Calculated properties

Crystal, Symmetry, Theory, Remark, Result
zinc-blende InP, F-43m, ensemble Monte Carlo (on r²SCAN's valleys corrected by HSE06), -, (v_peak − v_d(2E_peak))/v_peak for electrons 37 %; maximum electron drift velocity 2.43 10⁷ cm/s; applied field needed to bring electrons to 90% of their highest drift velocity 9.5 kV/cm; electron mobility parallel to the electric field (Monte Carlo) 4100 cm²/(V s); electron peak-velocity field 13 kV/cm; electron ⟨E⟩ at 100 kV/cm 0.876 eV
Cd3ZnS4, P63mc, ensemble Monte Carlo (on r²SCAN's valleys corrected by HSE06), -, (v_peak − v_d(2E_peak))/v_peak for electrons 33 %; maximum electron drift velocity 1.97 10⁷ cm/s; applied field needed to bring electrons to 90% of their highest drift velocity 48 kV/cm; electron mobility parallel to the electric field (Monte Carlo) 540 cm²/(V s); electron peak-velocity field 63 kV/cm; electron ⟨E⟩ at 100 kV/cm 0.983 eV
KInP, C2/m, ensemble Monte Carlo (on r²SCAN's valleys corrected by HSE06), with couplings borrowed from higher states, (v_peak − v_d(2E_peak))/v_peak for electrons 17 %; maximum electron drift velocity 1.10 10⁷ cm/s; applied field needed to bring electrons to 90% of their highest drift velocity 62 kV/cm; electron mobility parallel to the electric field (Monte Carlo) 230 cm²/(V s); electron ⟨E⟩ at 100 kV/cm 0.227 eV; mean electron velocity over the first 50 nm of travel (E = 100 kV/cm) 1.35 10⁷ cm/s
In4GaP5, I-4m2, ensemble Monte Carlo (on r²SCAN's valleys corrected by HSE06), -, (v_peak − v_d(2E_peak))/v_peak for electrons 35 %; maximum electron drift velocity 2.33 10⁷ cm/s; applied field needed to bring electrons to 90% of their highest drift velocity 8.8 kV/cm; electron mobility parallel to the electric field (Monte Carlo) 4400 cm²/(V s); electron peak-velocity field 12 kV/cm; electron ⟨E⟩ at 100 kV/cm 0.696 eV